Computed values

At the r2SCAN level, double perovskite Ba2ScNbO6 (Fm-3m) (at 8 GPa) shows a V/N of 13 A^3/atom.

At the r2SCAN level, CdIn2S2Se2 (C2) shows an ε(0) of 9.

According to MACE-MPA-0 (machine-learned potential), Al5P3Se3 (Pmm2) has an E_form of -0.7 eV atom⁻¹.

At the HSEsol level, B2PSb (R3m) (+1.5% biaxial strain in the (0001) plane) shows a theoretical minimum direct band gap of 1.984 eV.

According to r2SCAN, V2BC (Amm2) (on the lattice of Ti2BC) has a N(E) within ~0.2 eV of EF of 0.596 states/eV per atom and an average Fermi velocity of 3.508 10⁵ m/s.

As measured, unstrained AlN (wurtzite, P63mc) has a density of 3.25 g/cm³ (300 K). According to r2SCAN, AlN (aluminum nitride) (R3m) (-0.8% uniaxial strain along [0001]) has a lattice constant a of 3.098 Å, a lattice constant c of 37.35 Å, a D_calc of 3.289 g/cm³, an average distance from each atom to its closest neighbor of 1.884 Å, a smallest first-neighbour distance of nitrogen of 1.879 Å and a longest N bond length in the first coordination shell of 1.891 Å.

According to PET-OMat-S (machine-learned potential), SrCaZn (P4/nmm) has a single-crystal elastic constant C44 of 8.43 GPa, a Poisson's ratio νH in the Hill approximation of 0.342, a polycrystalline longitudinal sound velocity of 3.087 km s⁻¹, an aggregate shear-wave velocity VS of 1.514 km s⁻¹ and a Debye temperature from elastic wave velocities of 154.2 K.

According to PET-OMat-S (machine-learned potential), AuCuIn2Te4 (I-42m) has a lowest zone-center optical phonon frequency (negative if imaginary) of 21.23 1/cm.

At the r2SCAN level, Ba2HfPdO6 (Fm-3m) shows a D_calc of 7.990 g/cm³, an average distance from each atom to its closest neighbor of 2.196 Å, a lattice constant a of 8.168 Å and a mean distance between the hafnium site and the 6 closest atoms of 2.068 Å.

At the HSE06 level, Ga3NAs2 (I-4m2) (+1% biaxial strain in the (001) plane) shows a theoretical minimum direct band gap of 0.341 eV.

At the SevenNet-l3i5+D3(BJ) (machine-learned potential) level, Bi2S2Te (C2/m) shows a V/N of 28 A^3/atom.

At the PBEsol level, PdAu2Sn4 (R-3m) (+3% uniaxial strain along [0001]) shows a lowest zone-center optical phonon frequency (negative if imaginary) of 27.78 1/cm.

According to HSE06, Zr2S (P63/mmc) (+1.5% uniaxial strain along [0001]) has a V/N of 20 A^3/atom.

According to PET-MAD-S 1.6 (machine-learned potential), ordered ZnSn0.5Si0.5N2 (I-4) has a lowest zone-center optical phonon frequency (negative if imaginary) of 166.5 1/cm, a direction-averaged lattice contribution to the thermal conductivity at 300 K of 40.02 W/(m·K), a lattice contribution to the thermal conductivity normal to the c axis at 300 K of 40.54 W/(m·K), a lattice thermal conductivity κL along c at 300 K of 38.97 W/(m·K) and an average lattice thermal conductivity of the isotopically pure crystal at 300 K of 43.77 W/(m·K).

At the SevenNet-0 (machine-learned potential) level, Sc2H2O2SeS (Pm) (remark: without LO-TO splitting) shows a highest optical phonon frequency at Γ of 3355 1/cm.

According to LDA+U, Ca2Zn3SSe4 (R3m) has a harmonic mean of the directional hole effective masses of 0.485 m₀.

According to TM, PtSO4 (I-4) has a conduction-band effective mass of 6.64 m₀.

When LaIrGe (tI12 (LaPtSi), I41md) is measured, the band gap is 0 eV (a metal, no gap). According to HSE06, LaIrGe (P-6m2) has a theoretical band gap of 0.0 eV.

According to vdW-DF2, VRh (Cmmm) has an E_form of -0.4 eV atom⁻¹.

According to MACE-MPA-0 (machine-learned potential), MoAu3 (R-3m) has a lowest zone-center optical phonon frequency (negative if imaginary) of 36.59 1/cm.

At the PBEsol level, InAl2N3 (P-3m1) (+2% uniaxial strain along [1-100]) shows a lowest zone-center optical phonon frequency (negative if imaginary) of 150.6 1/cm, a direction-averaged lattice contribution to the thermal conductivity at 300 K of 12.17 W/(m·K), a lattice contribution to the thermal conductivity normal to the c axis at 300 K of 12.86 W/(m·K), a lattice thermal conductivity κL along c at 300 K of 10.78 W/(m·K) and an average lattice thermal conductivity of the isotopically pure crystal at 300 K of 12.18 W/(m·K).

At the BEEF-vdW level, MgAl2TiO6 (R3) shows a V/N of 10 A^3/atom.

According to rVV10, Cu2ZrCl6 (R-3) has an E_form of -1.4 eV atom⁻¹.

At the r²SCANh level, Cs2MoF5 (P4/mmm) (-1.5% biaxial strain in the (001) plane) (remark: not the ground state) shows a largest local spin magnetic moment μ_spin of 2.573 μ_B.

At the HISS level, Ti3MoGe2 (P4/mmm) shows a theoretical band gap of 0.0 eV.

According to DD-r²SCANH, NaGeCl3 (R3c) has a theoretical minimum direct band gap of 6.506 eV.

According to AM05, PtSn2 (I4/mcm) has a theoretical band gap of 0.0 eV.

According to HISS, Sr2Bi2O7 (Imma) has a theoretical minimum direct band gap of 2.740 eV.

At the HSE06+D3(BJ) level, Hf2TiSe3Te3 (P3m1) (at 2 GPa) shows a V/N of 24 A^3/atom.

At the HSE06 level, ZnGa6SnN8 (P-42m) shows a theoretical minimum direct band gap of 2.143 eV.

According to r2SCAN, CuNbO3 (C2/m) (remark: doubtful) has a mean high-frequency relative permittivity of 5.780 and an isotropically averaged refractive index n(λ → ∞) of 2.404.

At the PBEsol level, ZrMoN2 (Amm2) shows a lowest zone-center optical phonon frequency (negative if imaginary) of 199.6 1/cm, an electron-phonon coupling parameter of 0.240 and a mean free path of electrons at 300 K of 7.610 nm.